Simulation summary

[r2SCAN] rutile GeO2 [P42/mnm], N on O's site next to interstitial H, charge 0, Cs symmetry, atom: the defect's H, with 1 N as neighbours: d(H···O) in N–H···O (nearest facing acceptor) = 1.98 Å, nitrogen–oxygen distance from the donor to the closest acceptor that its N–H bond points towards = 2.98 Å, N-H···O angle to the nearest acceptor that the N-H bond points toward = 169 deg